- aluminum lead oxide (AlPbO$_{3}$) (P$\bar{3}$1m, No. 162): r²SCAN (remark: doubtful) lattice contribution to the c-axis thermal conductivity at 300 K 7.257 W/(m K)
- Ga$_{5}$NAs$_{4}$ (I$\bar{4}$m2, No. 119): MS-PBEl formation energy -0.2 eV/atom
- Ta-Ru-Ga compound TaRu$_{3}$Ga$_{2}$ (P4/mmm, No. 123): HISS volume per atom 14 Å3/atom
- ordered In$_{0.75}$Ga$_{0.25}$Se$_{0.75}$S$_{0.25}$ (R3m, No. 160): r²SCAN+D3(BJ) formation energy -0.7 eV/atom